Computed values

4H-SiC (P63mc), Al on Si's site, 4H polytype, hexagonal (h) Si site, charge -1, no free-carrier scattering, 1e20 defects/cm³, averaged over directions
functional: HSE06 (partly with r2SCAN force constants) + T-matrix and Boltzmann transport
remark: the same calculation in r2SCAN missed its lab check on dopants that give free carriers; the defect's scattering is probably a little low
reduction of the lattice thermal conductivity at 300 K: 11 %
added thermal resistivity at 300 K: 0.26 m K/kW